| Compound | Symmetry | System | Functional | Remark | Result |
|---|---|---|---|---|---|
| Ge3Si3C2 | R3m | As substituting for Si (next to 3 C and 1 Si), 1 in 12 | PW91 | doubtful: it includes the strain energy of another functional's geometry | substitution energy E_sub 0.95 eV |
| HgS₃SeSnZn | P1 | - | PBEsol | - | ΔHf -0.43 eV per atom |